| Formula | Symmetry | Case | Method | Remark | Result |
|---|---|---|---|---|---|
| ZrIrAs | P-62m | (10-10) surface, 17.0 Å film | DFT (PBEsol) | - | workfunction 3.72 eV |
| Ba₂Pt₃PdGa₄ | C222 | substitutional lead on the gallium site (PbGa) (site 2 of 3), site fraction 1/12 | DFT (PBEsol) | - | lattice constant a 6.365 angstrom; b lattice parameter 6.401 angstrom; c 10.23 angstrom; average distance from the dopant site to its 4 nearest neighbors 2.759 angstrom; relative change in volume per atom 1.871 % |
| ZrMoZn₄ | F4̄3m | neutral zinc antisite on the zirconium site (ZnZr), relative to the pure elements, supercell of 24 atoms | BEEF-vdW | - | formation enthalpy 2.62 eV |
| CaNbSn | I4/mmm | - | DFT (PBEsol) | - | bulk elastic modulus 68 GPa |
| α-TiAu | - | substitutional bismuth on the gold site (BiAu), doped with 25% bismuth | r2SCAN meta-GGA | - | N(E) within ~0.4 eV of EF 0.954 states/eV per atom |
| CaHgO₂ | R3̄m | (112̄0) facet, d_slab = 7.1 Å | HSE12 | - | electron affinity 1.76 eV |
| GaAl₂P₃ | P31m | (101̄0) facet, d_slab = 11.6 Å | HSEsol | doubtful: it includes the strain energy of another functional's geometry | surface energy 0.90 J/m² |
| Sr5N2Se2 | C2/m | (110) surface, 9.2 Å film | HSEsol | doubtful: it includes the strain energy of another functional's geometry | surface energy 0.58 J/m² |
| TiRhCuAl | F4̄3m | substitutional silicon on the aluminum site (SiAl), site fraction 1/8 | r2SCAN meta-GGA | - | substitution energy E_sub 0.29 eV |
| Hf₃Zr₃AuSb₂ | P6̄2m | - | PET-OMat-S (machine-learned potential) | without LO-TO splitting | maximum zone-center phonon frequency (no LO-TO splitting) 188 cm^-1 |
| Cd₂HgZn₃S₆ | Pm | - | r2SCAN meta-GGA | - | lattice constant a 6.899 angstrom; b lattice parameter 3.968 angstrom; c 9.834 angstrom |
| CaPtAs | P6̄m2 | - | r2SCAN meta-GGA | - | lattice constant a 4.226 angstrom; c 4.148 angstrom; density 8.026 g/cm3; average nearest-neighbor distance ⟨dNN⟩ 2.694 angstrom; closest atom–atom distance 2.440 angstrom |
| Y₂PdGe | Amm2 | (010) facet, d_slab = 3.9 Å | r2SCAN meta-GGA | - | electron affinity 1.93 eV |
| MgCu₅ | R32 | (101̄0) facet, d_slab = 7.8 Å | BEEF-vdW | - | calculated energy gap 0.00 eV |
| Y₂Cu₂Ga | Immm | (100) facet, d_slab = 6.2 Å | r2SCAN meta-GGA | - | average nearest-neighbor distance ⟨dNN⟩ 2.647 angstrom; geometric slab thickness excluding atomic radii 4.105 angstrom; closest atom–atom distance 2.392 angstrom |
| GdCo₂B₂ | I4/mmm | - | r2SCAN meta-GGA | - | volume per atom 12.0 Å^3/atom |